Q: What does PBEsol on HSE06 geometries give for C on O's site next to Mg on Hf's site in monoclinic HfO2 (space group P21/c) (charge +1, spin 1/2, on the O site with 3 Hf at a mean 2.08 Å, about C1 symmetry, nucleus: Hf with 6 O at 2.03 to 2.23 Å and 1 C at 2.40 Å, 2.4 Å from the atom with the most spin) (remark: the isotropic part lacks core polarization)?
A: The A_iso(¹⁷⁷Hf) is 70.1 MHz and the ¹⁷⁷Hf anisotropic hyperfine parameter b (A∥ = a + 2b) is 6.00 MHz.